rev-vdW-DF2 run on CH3O on Br-precovered Mo(321) (6.3 Br/nm²), surface cell area 1.11 nm² (remark: this method missed its lab check on clean surfaces) finished: formation energy (against CH4(g), H2O(g) and H2(g)) = -0.31 eV, change in adsorption energy from the clean surface (positive if weaker) = 0.51 eV
r²SCAN+rVV10//rev-vdW-DF2 run on Rh(CH3)(PF3)2 adsorbed on the Rh(100) surface (remark: the same calculation in rev-vdW-DF2 missed its lab check; a bond is so stretched that an adsorbate may be little more than its pieces) finished: formation energy (against Rh(s), CH4(g), HF(g), PH3(g) and H2(g)) = -6.08 eV
DFT-HSE06 run on interstitial H near the Ge(110)/GeO2 interface, 1.3 Å into the amorphous GeO2 from interface 2, bonded to 1 O at charge +1, bonded to 1 O at charge -1, Fermi level at the VBM of Ge, against H2 molecules (remark: one site in one model; the H stays a proton, with its electrons on the stack's own atoms; its depth differs with its charge; not checked against measurements) finished: formation energy (charge -1) = 1.34 eV
r²SCAN+rVV10//rev-vdW-DF2 run on C2 on the Al/Ru-terminated (110) surface of RuAl (remark: the same calculation in rev-vdW-DF2 missed its lab check; the slab's lower magnetic state isn't used) finished: formation energy (against CH4(g) and H2(g)) = 3.44 eV
r²SCAN+rVV10//rev-vdW-DF2 run on MoP adsorbed on the Mo/N-terminated (001) surface of β-Mo2N (remark: the same calculation in rev-vdW-DF2 missed its lab check) finished: formation energy (against Mo(s), PH3(g) and H2(g)) = -0.55 eV
rev-vdW-DF2 run on SiCl2CH3 on the Co/Si-terminated (110) surface of CoSi2 (remark: this method missed its lab check) finished: formation energy (against CH4(g), SiH4(g), HCl(g) and H2(g)) = -2.53 eV
DFT-r2SCAN run on V_N defect in the interface region of Si2N2O on Si(001), a-Si2N2O, 3.3 Å from interface 1, 3-Si-bonded site, E_F at Si VBM, chemical potential from the N2 molecule (remark: one site in one model; not checked against measurements) finished: formation energy (charge +1) = 4.27 eV, formation energy (charge 0) = 4.49 eV, formation energy (charge -1) = 5.31 eV
optB88-vdW//rev-vdW-DF2 run on CH2 on Cl-precovered Ru(0001) (5.9 Cl/nm²), surface cell area 1.02 nm² (remark: the same calculation in rev-vdW-DF2 missed its lab check on clean surfaces) finished: formation energy (against CH4(g) and H2(g)) = 0.77 eV, change in adsorption energy from the clean surface (positive if weaker) = 0.27 eV